DFT results

At the r2SCAN level, AuLaS2 in Pbcm, orthorhombic shows a mean Bader charge (La) of 1.92 e, a mean Bader charge (Au) of 0.00 e and a mean Bader charge (S) of -0.96 e.

According to r2SCAN, HfCuAu in I4mm has an interband ε2 (3 eV) of 11 and an interband ε2 (5 eV) of 12.

According to r2SCAN+U, PuTlK2F6 in P21/c, monoclinic has an energy above hull of 66 meV/atom and a density of 5.24 g/cm³.

At the r2SCAN level, ScMoGe in Pnma shows a mean Bader basin volume (Sc) of 11.2 Å³, a mean Bader basin volume (Mo) of 19.4 Å³ and a mean Bader basin volume (Ge) of 21.8 Å³.

At the r2SCAN level, Pu4Sb2AsN2 in C2/m, monoclinic shows an electrons per atom (filled shells, Pu 6d) of 2.0, a band centre from the Fermi level (filled shells, Pu 6d) of -3.30 eV, an electrons per atom (filled shells, Pu 5f) of 5.2, a band centre from the Fermi level (filled shells, Pu 5f) of -1.14 eV, an electrons per atom (filled shells, Sb 5s) of 1.4 and a band centre from the Fermi level (filled shells, Sb 5s) of -8.70 eV.

At the r2SCAN+rVV10 level, CaSe in R3m shows a mean electron effective mass of 0.59 electron masses.

At the r2SCAN level, Sc2NSe in R-3m, rhombohedral shows a resistivity times mean free path along worst axis of 41.1 ×10⁻¹⁶ Ω m².

At the r2SCAN level, PdNiCo2N in P4/mmm, tetragonal shows an electrons per atom (filled shells, N 2p) of 4.4 and a band centre from the Fermi level (filled shells, N 2p) of -6.76 eV.

According to r2SCAN, Zn2Au7Ca2 in C2/m, monoclinic has a calculated band gap with spin-orbit coupling of 0.00 eV.

According to r2SCAN+rVV10, BaLaAlS4 in P21/m (remark: elastically unstable) has a density of 3.99 g/cm³.

According to r2SCAN, AlMgAgF6 in P-31c, trigonal has a shear modulus of 20.8 GPa, a Young's modulus of 55.9 GPa, a Poisson ratio of 0.35, a density of 3.90 g/cm³, a hydrostatic bulk modulus of 53.6 GPa and a universal anisotropy index of 1.3.

According to r2SCAN, Y3PdAl3Sn2 in P-62m has a wavelength (dip in reflectance) of 570 nm and a reflectance (dip in reflectance) of 48 %.